First-principles data

With r2SCAN meta-GGA, we obtain for Zn3BeS4 (space group I-42m) a computed band-gap energy of 3.36 eV. With r2SCAN meta-GGA, we obtain for the (0 1 1) facet of Na2NiVF7 (space group Imma) (remark: may be polar) an E_surf of 0.57 J/m^2. Calculations on the (111) surface of NbSi (space group Cmcm) with r2SCAN meta-GGA (remark: on (111), next to Nb) yield a r2SCAN NH3* dissociation barrier of 1.46 eV, a ΔE‡_diss from NH3(g) (r²SCAN) of 0.64 eV, a dissociative chemisorption energy of NH3 with fragments on neighbouring sites at the r²SCAN level of -0.10 eV and an ETS for NH3 dissociation in r2SCAN of 0.637 eV. With r2SCAN+rVV10, we obtain for the (001) surface of Er7Ni2Te2 (space group Imm2) (no spin) an E_surf of 1.11 J/m^2. With r2SCAN+rVV10, we obtain for the (100) surface of Tl3PbBi (space group C2/m) an E_surf of 0.44 J/m^2. With r2SCAN meta-GGA, we obtain for the (0 2 3) facet of Sc4GaS2 (space group Cmcm) a work function of 3.41 eV. Calculations on chalcopyrite AGS (space group I-42d) with DD-r2SCANH with spin-orbit coupling yield a DD-r2SCANH minimum direct gap minus fundamental gap of 0.00 eV. Calculations on Ba2SrUO6 (space group Fm-3m) with HSE06 with spin-orbit coupling where it matters, over all directions (remark: or more) yield an average electron effective mass of 50.00 m0. Calculations on CdZn3Te4 (space group P-43m) with r2SCAN+rVV10 yield an elongation of the equilibrium morphology of 1, a flatness of the equilibrium crystal shape of 1, a surface energy weighted by Wulff facet area fractions of 0.417 J/m^2, an energy of formation of a 5 nm nanocrystal of -0.418 eV atom⁻¹ and an ECS sphericity of 0.92. With HSE06 hybrid DFT, we obtain for ErBi2O4Cl (space group P4/mmm) (remark: 4f moments left out) a magnetic moment per atom of 0.00 μ_B/atom. With HSE06 hybrid DFT, we obtain for Cu3SbSe3 (space group Pnma) a Nv*K* for holes (HSE06) of 1.2, a hole mass mh along the lowest-mass direction with the HSE06 hybrid functional of 0.32 m0, a mh* in the heaviest direction (HSE06) of 1.21 m0, a smallest HSE06 direct gap between the top two valence bands near the band edge of 0.11 eV, an assured hole complexity factor calculated with the HSE06 hybrid functional of 1.2 and an assured HSE06 hole DOS effective mass of 0.66 m0. With r2SCAN meta-GGA, we obtain for Pt4Cu7 (space group P-1) an atomic volume of 13.1 Å^3/atom.